DFT results

Task: estimate the RPBE result for Va_{Nb}-mediated Mg_{Nb} diffusion in Nb (path: the lowest for long-range travel).
Answer: activation barrier for hopping 0.57 eV

Task: estimate the RPBE on r2SCAN geometries result for Zn diffusion by exchange with a vacancy in cubic Ni3Si [Pm-3m] (on Ni's site, paired with a vacancy of Ni) (remark: not checked against measurements; an upper bound; activation energies built on it missed their lab check).
Answer: activation energy for migration in three dimensions 0.91 eV and highest transition-state energy among the impurity hops, referenced to the ground-state impurity–vacancy complex 0.53 eV

Q: What does harmonic transition-state theory on r2SCAN+rVV10//rev-vdW-DF2 give for splitting of HCOOH* into HCO* and OH* on the (110) face of molybdenum with preadsorbed oxygen at 6.2 × 10¹⁴ cm⁻² (1.12 nm² cell) (remark: the same calculation in rev-vdW-DF2 missed its lab check on clean surfaces' barriers; the layer rearranges into a higher form than its reference, and a lower one may exist)?
A: The log10 of the rate constant of the forward reaction in s⁻¹ at 200 °C is 9.8, the log10 of the rate constant of the forward reaction in s⁻¹ at 300 °C is 10.4, the log10 of the rate constant of the forward reaction in s⁻¹ at 400 °C is 10.8 and the lg(k_rev/s⁻¹) at 300 °C, site-normalised, unit coverages is -3.1.

Task: estimate the optB88-vdW//rev-vdW-DF2 result for W(CH3)6* dissociation into W(CH2)(CH3)5* and H* on the Si-terminated (112) surface of tetragonal WSi2 with 6.4 preadsorbed Cl atoms per nm² (1.24 nm² cell) (remark: the same calculation in rev-vdW-DF2 missed its lab check on clean surfaces' barriers; the surface itself rearranges; an adsorbed state may be short-lived; only a state on top of the layer, and a chemisorbed one may have been missed; the layer has a lower arrangement that the search missed; the layer rearranges into a higher form than its reference, and a lower one may exist; may include a further rebuilding of the surface; only an estimate, as no saddle converged).
Answer: forward barrier E_a,fwd, referenced to the adsorbed reactant 1.11 eV

Task: estimate the RPBE//rev-vdW-DF2 result for the reaction TaH3Cp2(g) + 2 SiH4(g) → TaSi2(s) + 5 C2H2(g) + 11/2 H2(g) (remark: this method missed its lab check, putting depositions too far uphill).
Answer: electronic reaction energy ΔE_r 9.01 eV, thermodynamic driving force as ΔG of reaction at 200 °C, each gas at 1 bar 3.23 eV, thermodynamic driving force as ΔG of reaction at 300 °C, each gas at 1 bar 2.16 eV and thermodynamic driving force as ΔG of reaction at 400 °C, each gas at 1 bar 1.06 eV

Task: estimate the DFT (r2SCAN) result for one B atom captured by the Mo monovacancy in cubic Mo3Al [Pm-3n] (B next to 11 Mo and 1 Al, one Al atom moved from its own site to a site of Mo).
Answer: QTAIM atomic charge q(B) -0.88 e and QTAIM atomic basin volume of B 12.2 Å3

Q: What does hybrid DFT (HSE06) give for Cr_{La} in A-La2O3 (net spin 5 μB at charge -2 and 4 μB at charge -3) (remark: one charge is never the lowest (negative U); the spin is unsure; it has rearranged away from the named sites; the host also self-traps holes; such energies were too low in their lab check)?
A: The vertical optical emission energy, defect to valence band, charge -3 before capture is 3.83 eV.

Q: What does ωB97M-V/SMD//B3LYP-D4 give for the first saddle point on the reaction path for Zr–O bond rupture by HF in water-solvated Zr(OH)3-OZr(OH)3 (cluster model for ZrO2) (1 further explicit water, etchant at 1 mol/L, a path on which the metal first binds the new group; at this point: Zr-F forms and H transfer)?
A: The bond order (Wiberg) of the Zr–O linkage to the departing fragment is 0.91, the IAO atomic charge at the Zr centre is 1.82 e, the IAO charge q(O) of the leaving atom is -0.83 e and the Wiberg bond index of the forming Zr–F bond is 0.06.